Calculations on YErNa2S4 (P2/m) with HSE06 (remark: 4f levels left out) yield a computed least direct gap of 3.25 eV.

Calculations on C7H7FN2S (P21/c) with HSE06 yield a computed least direct gap of 4.50 eV and a computed band gap with spin-orbit coupling of 4.47 eV.

With HSE06, we obtain for In2MnBiS6 (P21/m) a computed least direct gap of 1.31 eV and a computed band gap with spin-orbit coupling of 1.25 eV.

With HSE06, we obtain for AlScCO (P63mc) a computed least direct gap of 3.45 eV and a computed band gap with spin-orbit coupling of 2.16 eV.

With HSE06, we obtain for Na5Dy4Si4O16F (I-4) (remark: 4f levels left out) a computed least direct gap of 6.72 eV.

Calculations on Pb3LiNa3O8 (R-3m) with HSE06 yield a computed least direct gap of 2.15 eV, a computed band gap with spin-orbit coupling of 2.16 eV and a computed least direct gap with spin-orbit coupling of 2.16 eV.

With HSE06, we obtain for MnCs2Cl4 (P21/m) a computed least direct gap of 5.35 eV.

With HSE06, we obtain for BiF3 (P-3c1) a computed least direct gap of 6.91 eV, a computed band gap with spin-orbit coupling of 5.71 eV and a computed least direct gap with spin-orbit coupling of 5.82 eV.

With HSE06, we obtain for ZnBa2Ge2OS6 (P-421m) a computed least direct gap of 3.36 eV and a computed band gap with spin-orbit coupling of 3.33 eV.

Calculations on HoAl3C3 (P63/mmc) with HSE06 (remark: 4f levels left out) yield a computed least direct gap of 1.67 eV.

With HSE06, we obtain for GaAgBa4S6 (P21/c) a computed least direct gap of 2.88 eV and a computed band gap with spin-orbit coupling of 2.88 eV.

With HSE06, we obtain for TaRbFr2Te4 (I-42m) a computed least direct gap of 2.13 eV, a computed band gap with spin-orbit coupling of 1.97 eV and a computed least direct gap with spin-orbit coupling of 1.97 eV.